{"compound": "monoclinic hafnium oxide", "space_group": "P2_1/c", "system": "yttrium substitutional on hafnium neighboring a carbon substitutional on oxygen, charge 0, spin 1/2, on the O site with 3 Hf at a mean 2.08 Å, about C1 symmetry, nucleus: Hf with 7 O at 2.05 to 2.22 Å, 3.09 Å from the atom with the most spin", "method": "r²SCAN on HSE06 geometries", "remark": "the isotropic part lacks core polarization", "isotropic ¹⁷⁷Hf hyperfine coupling a [MHz]": 12.2, "axial ¹⁷⁷Hf hyperfine coupling b (A∥ = a + 2b) [MHz]": 0.80}
{"compound": "HfZrO4", "space_group": "Pc", "system": "La on Hf's site next to Y on Zr's site, polar orthorhombic phase, Hf and Zr in alternate (001) planes, charge -1, spin 1/2, about C1 symmetry, nucleus: Hf with 7 O at 2.02 to 2.22 Å, 2.2 Å from the atom with the most spin", "method": "DD-PBE0 on HSE06 geometries", "remark": "this charge is never the stable one; the defect's images may have set the spin's place; the isotropic part lacks core polarization", "isotropic ¹⁷⁷Hf hyperfine coupling a [MHz]": -22.2, "axial ¹⁷⁷Hf hyperfine coupling b (A∥ = a + 2b) [MHz]": -0.71}
{"compound": "HfSiO4", "space_group": "I41/amd", "system": "Fe on Hf's site, charge 0, spin 3, about C1 symmetry, nucleus: Hf with 8 O at 2.07 to 2.29 Å, 3.83 Å from the atom with the most spin", "method": "DD-PBE0 on HSE06 geometries", "remark": "hardly checked against measurements for such a metal; the ground state is unsure; the isotropic part lacks core polarization", "isotropic ¹⁷⁷Hf hyperfine coupling a [MHz]": -2.94, "axial ¹⁷⁷Hf hyperfine coupling b (A∥ = a + 2b) [MHz]": -0.14}